Calculated properties

- MgTi2Nb (P4/mmm), (110) surface, 9.3 Å film: PBEsol surface energy 1.8 J m⁻²
- Ta2TiO6 (P42/mnm), (001) surface, 17.8 Å film: MACE-MPA-0 (machine-learned potential) surface energy 1.2 J m⁻²
- Y4CS3 (I4/mmm), (100) surface, 5.4 Å film: PET-OMat-S (machine-learned potential) surface energy 0.6 J m⁻²
- iron silicide (FeSi2) (P4/mmm), (001) facet, slab thickness = 10.2 Å: PBEsol surface energy 2.3 J m⁻²
- intermetallic Co4NiAl5(110) surface (P4/mmm), slab thickness = 8.0 Å: MACE-MPA-0 (machine-learned potential) surface energy 2.0 J m⁻²
- intermetallic MgLaGa2Al(100) surface (I-4m2), slab thickness = 10.8 Å: HSE06 (remark: doubtful: it includes the strain energy of another functional's geometry) surface energy 1.1 J m⁻²
- CdSn4Te5 (I4), (100) surface, 9.8 Å film: HSE06 (remark: doubtful: it includes the strain energy of another functional's geometry) surface energy 0.2 J m⁻²
- LaBiTe (Pnma), (100) surface, 4.0 Å film: r2SCAN surface energy 0.9 J m⁻²
- intermetallic Ca4Mg(100) surface (I4/m), slab thickness = 9.6 Å: r2SCAN+rVV10 surface energy 0.7 J m⁻²
- Cs2WO2F4 (C2/m), (010) surface, 9.2 Å film: r2SCAN+rVV10 (remark: doubtful: it includes the strain energy of another functional's geometry) surface energy 0.3 J m⁻²
- intermetallic V11Mo(001) surface (Immm), slab thickness = 6.3 Å: HSE06 (remark: doubtful: it includes the strain energy of another functional's geometry) surface energy 2.8 J m⁻²
- intermetallic Ru2CuAl3(010) surface (Cmmm), slab thickness = 6.2 Å: BEEF-vdW surface energy 2.1 J m⁻²
- niobium chromium telluride (NbCrTe5) (P21/m), (010) facet, slab thickness = 9.3 Å: HSE06 (remark: doubtful: it includes the strain energy of another functional's geometry) surface energy 0.6 J m⁻²
- barium palladium telluride (BaPdTe) (I41md), (110) facet, slab thickness = 11.4 Å: PET-OMat-S (machine-learned potential) surface energy 0.4 J m⁻²
- potassium lithium thorium sulfide (K2Li2ThS4) (C2/m), (010) facet, slab thickness = 8.2 Å: GAM (remark: doubtful: it includes the strain energy of another functional's geometry) surface energy 0.6 J m⁻²
- lanthanum scandium bismuth antimonide (La2Sc2BiSb) (I4mm), (100) facet, slab thickness = 6.8 Å: SevenNet-0 (machine-learned potential) surface energy 0.7 J m⁻²
- intermetallic Sc5ZrRh6(010) surface (Cmmm), slab thickness = 20.2 Å: r2SCAN surface energy 1.7 J m⁻²
- intermetallic Ru2Rh3Pt4(100) surface (C2/m), slab thickness = 10.9 Å: PET-MAD-S 1.6 (machine-learned potential) surface energy 2.8 J m⁻²
- intermetallic Mg6Pd2Zn(11-20) surface (P-3m1), slab thickness = 6.9 Å: PBEsol surface energy 0.9 J m⁻²
- intermetallic BaPd2Sn2(100) surface (P4/nmm), slab thickness = 7.1 Å: PET-MAD-S 1.6 (machine-learned potential) surface energy 0.8 J m⁻²
- Ag3BrI2(010) surface (Imm2), slab thickness = 6.7 Å: LDA (remark: doubtful: it includes the strain energy of another functional's geometry) surface energy 0.2 J m⁻²
- rhodium boride (Rh2B) (Pnnm), (001) facet, slab thickness = 9.4 Å: BLYP (remark: doubtful: it includes the strain energy of another functional's geometry) surface energy 1.8 J m⁻²
- intermetallic CoPt2Ni3(11-20) surface (P3m1), slab thickness = 5.3 Å: HSE06 (remark: doubtful: it includes the strain energy of another functional's geometry) surface energy 1.9 J m⁻²
- AlB2-type B2Mo(11-20) surface, slab thickness = 6.0 Å: r2SCAN surface energy 2.2 J m⁻²
- B2PSb (R3m), (11-20) surface, 3.5 Å film: PET-OMat-S (machine-learned potential) surface energy 0.8 J m⁻²
- intermetallic Rh3Ni2CuAl6(001) surface (C2/m), slab thickness = 18.7 Å: MACE-MPA-0 (machine-learned potential) surface energy 1.5 J m⁻²
- silver telluride (Ag2Te3) (Immm), (010) facet, slab thickness = 8.7 Å: PBEsol surface energy 0.5 J m⁻²
- titanium vanadium carbide (Ti2V2C3) (C2/m), (010) facet, slab thickness = 7.5 Å: r2SCAN (remark: doubtful: it includes the strain energy of another functional's geometry) surface energy 3.5 J m⁻²
- intermetallic Mg3YCu3(0001) surface (P63/m), slab thickness = 4.4 Å: HSE06 (remark: doubtful: it includes the strain energy of another functional's geometry) surface energy 1.0 J m⁻²
- intermetallic Sr3Ga4(100) surface (Immm), slab thickness = 10.7 Å: r2SCAN+D3(BJ)-ATM surface energy 0.9 J m⁻²
- IrSbP (P21/c), (001) surface, 11.5 Å film: rVV10 (remark: doubtful: it includes the strain energy of another functional's geometry) surface energy 1.4 J m⁻²
- Pd2AuCu3 (P4/mmm), (110) surface, 8.6 Å film: r2SCAN+rVV10 surface energy 1.8 J m⁻²